{"compound": "gas-phase reaction MoO2Br2 + Si(NH2)(OSiH3)3 → MoO2(NH2)Br + SiBr(OSiH3)3", "system": "second reactant: a molecular model of an amino group on oxide; surface modeled: silicon oxynitride", "method": "PBE0-D3(BJ)//ωB97X-D3(BJ)", "remark": "not checked against measurements; another of the model's groups binds in the highest saddle, which may lie too low", "enthalpy of the singlet transition state relative to the separated reactants at 298 K [kJ/mol]": 18.1}
{"compound": "bare copper(111)", "system": "tetrakis(ethylmethylamido)hafnium adsorbed on a full inhibitor layer of ethanol (bound by EtOH → C2H5O* + ½ H2; 4.7 per nm²), less one molecule per cell,, simulation cell cross-section 1.48 nm²", "method": "r²SCAN+rVV10", "remark": "not checked against measurements", "E_ads of the molecule (negative = bound) [eV]": -0.96}